First-principles data

We ran transition-state theory on rev-vdW-DF2//r2SCAN+rVV10 on the reaction O-H* + B2H6 → O-B2H5* + H2 on a-HfO2 with a surface OH coverage of 6.7 per nm² (at a gas pressure of 10 Pa, in a 1.19 nm² simulation cell) (remark: this method missed its lab check on sticking probabilities; a lower path may exist; one patch of a glass that a learned potential made; other bonds change too) and found that its log10 of the net rate per site in s⁻¹ at 150 °C, for this reaction in the absence of competing ones is -1.8, its log10 of the net rate per site in s⁻¹ at 250 °C, for this reaction in the absence of competing ones is -1.5, its log10 of the net rate per site in s⁻¹ at 350 °C, for this reaction in the absence of competing ones is -1.2 and its log10 of the net rate per site in s⁻¹ at 450 °C, for this reaction in the absence of competing ones is -1.0.